Simulation summary

PBEsol+DMFT run on triclinic Hf3Ta2NbC6 [P-1], neutral O interstitial, supercell of 24 atoms finished: largest lasting moment of a d shell in the paramagnet = 0.081 μB, largest instantaneous moment of a d shell = 1.654 μB
PBEsol+DMFT run on monoclinic Hf2PtPdGe2 [Cm] finished: largest lasting moment of a d shell in the paramagnet = 0.022 μB, largest instantaneous moment of a d shell = 0.847 μB
PBEsol+DMFT run on Mg3BN3 [P63/mmc], Mn substituting for B, 1 in 6 finished: largest lasting moment of a d shell in the paramagnet = 3.962 μB, largest instantaneous moment of a d shell = 4.082 μB
PBEsol+DMFT run on trigonal Mo3VS5Se3 [P3m1] finished: largest lasting moment of a d shell in the paramagnet = 0.514 μB, largest instantaneous moment of a d shell = 1.845 μB
PBEsol+DMFT run on tetragonal Co5Pd3 [I4/mmm] finished: largest lasting moment of a d shell in the paramagnet = 1.616 μB, largest instantaneous moment of a d shell = 1.890 μB
PBEsol+DMFT run on gamma-MoC finished: largest lasting moment of a d shell in the paramagnet = 0.079 μB, largest instantaneous moment of a d shell = 1.703 μB
PBEsol+DMFT run on tetragonal FeGa3 [P42/mnm], Na-on-Fe substitution, 1 out of 8 finished: largest lasting moment of a d shell in the paramagnet = 0.193 μB, largest instantaneous moment of a d shell = 1.680 μB
PBEsol+DMFT run on MnPt5P [P4/mmm] finished: largest lasting moment of a d shell in the paramagnet = 4.166 μB, largest instantaneous moment of a d shell = 4.244 μB
PBEsol+DMFT run on tetragonal Rh12CoNi3 [P4/mmm], Ir-on-Rh substitution (site 1 of 5), 8.33% Ir-doped finished: largest lasting moment of a d shell in the paramagnet = 0.839 μB, largest instantaneous moment of a d shell = 1.690 μB
PBEsol+DMFT run on Ru2Co2CuAl5 [P4/mmm] finished: largest lasting moment of a d shell in the paramagnet = 0.146 μB, largest instantaneous moment of a d shell = 1.346 μB, mass enhancement of the quasiparticles = 1.205
PBEsol+DMFT run on orthorhombic Hf5ZrVSb2 [Amm2] finished: largest lasting moment of a d shell in the paramagnet = 0.246 μB, largest instantaneous moment of a d shell = 1.884 μB, mass enhancement of the quasiparticles = 1.063
PBEsol+DMFT run on trigonal Ti6Pb2O [P-3m1], Sn-on-Pb substitution, 1 out of 6 finished: largest lasting moment of a d shell in the paramagnet = 0.326 μB, largest instantaneous moment of a d shell = 1.679 μB